Calculated properties

* MgCaSrP<sub>2</sub> (Cmc2<sub>1</sub>, #36), (110) surface plane, 8.2 Å thick layer: DFT-PBEsol specific surface energy 1.12 J/m^2